Calculated properties

We ran MACE-MPA-0 (machine-learned potential) on Re3Si in Fm-3m (on the lattice of Ti3Si) and found that its longitudinal wave velocity of the polycrystalline aggregate is 4.348 km/s, its aggregate shear-wave velocity VS is 1.682 km/s and its θD^el is 229.7 K.

We ran PET-MAD-S 1.6 (machine-learned potential) on CsVN2 in No. 227 and found that its longitudinal wave velocity of the polycrystalline aggregate is 5.958 km/s, its aggregate shear-wave velocity VS is 3.185 km/s and its θD^el is 404.2 K.

When Ta3CoAu2Zn6 in No. 65 is calculated with r2SCAN meta-GGA (remark: not the ground state), the longitudinal wave velocity of the polycrystalline aggregate is 4.312 km/s, the aggregate shear-wave velocity VS is 2.213 km/s and the θD^el is 298.2 K.

We ran r2SCAN meta-GGA on BaMnAl6 in No. 123 and found that its longitudinal wave velocity of the polycrystalline aggregate is 5.148 km/s, its aggregate shear-wave velocity VS is 2.601 km/s and its θD^el is 314.4 K.

When MoFeIrGe in No. 216 is calculated with PET-OMat-S (machine-learned potential) (remark: not the ground state), the longitudinal wave velocity of the polycrystalline aggregate is 4.814 km/s, the aggregate shear-wave velocity VS is 2.383 km/s and the θD^el is 330.1 K.

We ran SevenNet-0 (machine-learned potential) on ScMnNi4 in No. 216 and found that its longitudinal wave velocity of the polycrystalline aggregate is 5.560 km/s, its aggregate shear-wave velocity VS is 2.570 km/s and its θD^el is 366.8 K.

We ran PET-OMat-S (machine-learned potential) on RuNi3 in Pm-3m (on the lattice of RuPd3) and found that its longitudinal wave velocity of the polycrystalline aggregate is 3.438 km/s, its aggregate shear-wave velocity VS is 2.103 km/s and its θD^el is 281.1 K.

We ran DFT (PBEsol) on Ir7Hg in No. 225 (on the lattice of Ir7In) and found that its longitudinal wave velocity of the polycrystalline aggregate is 5.113 km/s, its aggregate shear-wave velocity VS is 2.769 km/s and its θD^el is 376.4 K.

When MoCu3S4 in No. 215 (on the lattice of MoCu3Se4) is calculated with PET-OMat-S (machine-learned potential), the longitudinal wave velocity of the polycrystalline aggregate is 3.642 km/s, the aggregate shear-wave velocity VS is 2.316 km/s and the θD^el is 270.7 K.

When Nb6FeRu in No. 200 is calculated with PET-OMat-S (machine-learned potential), the longitudinal wave velocity of the polycrystalline aggregate is 5.782 km/s, the aggregate shear-wave velocity VS is 2.869 km/s and the θD^el is 373.1 K.

When LuNiZn4 in No. 216 is calculated with PET-OMat-S (machine-learned potential), the longitudinal wave velocity of the polycrystalline aggregate is 3.627 km/s, the aggregate shear-wave velocity VS is 1.361 km/s and the θD^el is 184.1 K.

We ran GFN1-xTB (tight binding) on Ga4As3Bi in P-43m and found that its longitudinal wave velocity of the polycrystalline aggregate is 3.758 km/s, its aggregate shear-wave velocity VS is 1.977 km/s and its θD^el is 218.5 K.